Calculated properties

## GaSb (F-43m) with 6.25% of the Sb atoms replaced by C (1.1×10²¹ cm⁻³), ordered neutral dopants, r2SCAN+rVV10 lattice parameters of the pristine host, spin-orbit coupling neglected
HSE06 on r²SCAN geometries results
remark: this method missed its lab check
energy upshift ΔE of the fundamental absorption edge: 0.147 eV
optical (conductivity) effective mass of holes: 0.365 mₑ
unscreened plasma energy ħω_p: 2.04 eV

## ZnTe (F-43m) with 6.25% of the Te atoms replaced by Br (1.1×10²¹ cm⁻³), ordered neutral dopants, r2SCAN+rVV10 lattice parameters of the pristine host, spin-orbit coupling neglected
HSE06 on r²SCAN geometries results
remark: this method missed its lab check
rigid-band blue shift of the absorption edge of the undoped host at the same electron density: 0.815 eV
optical effective mass for the same electron doping modeled by a rigid Fermi-level shift in the undoped host: 0.276 mₑ
unscreened free-carrier plasma energy from rigid filling of the undoped host's conduction bands to the same electron concentration: 2.35 eV